Simulation summary

Formula, Space group, Method, Formation energy [eV per atom]
Fe3Rh12Al, P4/mmm, r²SCAN, -0.20